At the DFT-PBEsol level, Ag substituting for Pb (next to 6 S) in Pb5S3Se2 [R-3m] (20% Ag) shows a lattice parameter a of 4.143 Å, a lattice parameter c of 49.76 Å, a ⟨dNN⟩ (dopant site, 6-fold coordination) of 2.716 Å and a change in average atomic volume of -7.834 %.
According to DFT-PBE, Pb at the Pt position (PbPt) (8-fold site) in MnFe2Pt [Pmm2, no. 25] (12.5% Pb) has a lattice parameter a of 3.252 Å, a lattice parameter b of 4.096 Å, a lattice parameter c of 8.203 Å, a ⟨dNN⟩ (dopant site, 8-fold coordination) of 2.699 Å and a change in average atomic volume of 1.708 %.
At the DFT-PBE level, Ti at the Ta position (TiTa) in TaWSi4 [C2/m, no. 12] (1 in 6) shows a lattice parameter a of 8.658 Å, a lattice parameter b of 3.249 Å, a lattice parameter c of 6.514 Å, a ⟨dNN⟩ (dopant site, 10-fold coordination) of 2.659 Å and a change in average atomic volume of -0.293 %.
According to DFT-r2SCAN, In8O11N [P1, no. 1] (close pair) has a lattice parameter a of 7.908 Å, a lattice parameter b of 7.884 Å, a lattice parameter c of 7.995 Å and a shortest N–N distance of 2.801 Å.
At the DFT-r2SCAN level, GaAl2N3 [Cm, no. 8] shows a lattice parameter a of 11.47 Å, a lattice parameter b of 3.133 Å and a lattice parameter c of 7.415 Å.
At the DFT-PBE level, Cd at the Al position (CdAl) (site 1 of 3) in CoNi3Al4 [Fmmm, no. 69] (6.25% Cd) shows a lattice parameter a of 5.776 Å, a lattice parameter b of 8.226 Å, a lattice parameter c of 16.47 Å, a ⟨dNN⟩ (dopant site, 8-fold coordination) of 2.620 Å and a change in average atomic volume of 1.924 %.
At the DFT-r2SCAN level, Sb at the Nb position (SbNb) in ordered ZrTa0.5Nb0.5N2 [Pmm2, no. 25] (1 in 4) shows a lattice parameter a of 3.093 Å, a lattice parameter b of 5.574 Å, a lattice parameter c of 5.352 Å, a ⟨dNN⟩ (dopant site, 6-fold coordination) of 2.371 Å and a change in average atomic volume of 2.056 %.
At the rVV10 level, Y at the Hf position (YHf) (site 1 of 2) in ordered Hf0.75Zr0.25S2 [P-3m1, no. 164] (1 in 9) shows a lattice parameter a of 3.704 Å, a lattice parameter c of 23.14 Å, a ⟨dNN⟩ (dopant site, 6-fold coordination) of 2.705 Å and a change in average atomic volume of 0.497 %.
At the DFT-PBEsol level, O substituting for N (site 2 of 2) in β-Ge3N4 [P63/m] (1 in 16) shows a lattice parameter a of 8.152 Å, a lattice parameter c of 3.114 Å, a ⟨dNN⟩ (dopant site, 3-fold coordination) of 1.930 Å and a change in average atomic volume of 1.980 %.
At the DFT-PBE level, Cd8Zn8SbSe11Te4 [Fmm2, no. 42] shows a lattice parameter a of 17.05 Å, a lattice parameter b of 17.16 Å and a lattice parameter c of 12.39 Å.
According to DFT-PBEsol, Si substituting for In (site 1 of 2) in In2Al3Sb5 [R3m] (12.5% Si) has a lattice parameter a of 4.448 Å, a lattice parameter c of 54.35 Å, a ⟨dNN⟩ (dopant site, 4-fold coordination) of 2.631 Å and a change in average atomic volume of -0.643 %.
At the DFT-PBEsol level, Zn substituting for Al in In2AlGaAs3Sb [Pm] (1 in 4) shows a lattice parameter a of 6.936 Å, a lattice parameter b of 4.143 Å, a lattice parameter c of 7.390 Å, a ⟨dNN⟩ (dopant site, 4-fold coordination) of 2.478 Å and a change in average atomic volume of -0.734 %.
According to DFT-PBEsol, Fe3PtNi8 [Pmmm, no. 47] has a lattice parameter a of 3.544 Å, a lattice parameter b of 3.546 Å and a lattice parameter c of 10.56 Å.
At the DFT-r2SCAN level, ordered Sc0.5In0.5N [C2/m, no. 12] shows a lattice parameter a of 16.82 Å, a lattice parameter b of 3.248 Å, a lattice parameter c of 5.619 Å, a crystal density of 6.439 g/cm3, an average nearest-neighbor distance of 2.275 Å and an angle β between the conventional lattice vectors a and c of 108.9 deg.
At the DFT-PBEsol level, a 2D sheet of ordered In0.5Ga0.5S shows a lattice parameter a of 3.694 Å, an average nearest-neighbor distance of 2.427 Å, a distance between the outermost atomic planes of 4.920 Å and a mean nearest-neighbour (NN) distance of gallium for a coordination number of 4 of 2.431 Å.
According to DFT-PBEsol, ordered Sc0.25In0.25Al0.5N [I-4, no. 82] has a lattice parameter a of 4.685 Å and a lattice parameter c of 9.069 Å.